DFT results

Compound; Space group; Case; Functional; Result
TaScGe; Pnma; (001) surface plane; r2SCAN; surface energy 1.88 J/m²
MgZnBe2Te4; P2/m; -; r2SCAN; volume 25.4 Å³ per atom
La3CBi; Pnma; (101) surface plane; r2SCAN; work function 2.83 eV
4H-BaRuO3; P63/mmc; -; r2SCAN; "mean surface energy of the equilibrium shape 1.07 J/m²; share of the equilibrium shape on its main form of face 38 %; flatness of the equilibrium shape 1; elongation of the equilibrium shape 1.23; sphericity of the equilibrium shape 0.96; formation energy of a 5 nm particle -1.933 eV per atom"
Cu3Ir; P4/nmm; -; r2SCAN; formation energy 0.04 eV per atom
RbBaSbO4; P212121; -; r2SCAN; formation energy -2.11 eV per atom
niobium indium carbide MAX phase; -; -; r²SCAN+rVV10; formation energy -0.54 eV per atom
KTi6Ru6Al2Bi2; Amm2; interstitial He; r2SCAN; change of the cell's net moment with one He atom added 0.00 μB